First-principles data

When a matlockite-type BaFCl(100) slab (space group P4/nmm) (film 6.6 angstroms in thickness) is calculated with HSE06@PBE, the calculated lowest direct bandgap is 5.953 eV.
When a Pb6 S1 Se2 Te3(010) slab (space group C2/m) (film 19.9 angstroms in thickness) is calculated with PBEsol, the calculated lowest direct bandgap is 0.426 eV.